In₂Ga₂AlSb₅ [R3m, #160] by PBE => formation energy -0.1 eV/atom
thorite (ThSiO₄), (1 1 0) slab, film thickness 10.1 Å by SevenNet-0 (machine-learned potential) => surface energy 1.1 J/m2